First-principles data

crystal  system  method  remark  sum of Hf atomic spin populations [electrons]  sum of O atomic spin populations [electrons]  sum of Ru atomic spin populations [electrons]
m-hafnium(IV) oxide  substitutional ruthenium on the hafnium site, charge -3, spin 1/2, about C1 symmetry  r2SCAN on HSE06 geometries  this charge is never the stable one  -0.03  0.10  0.93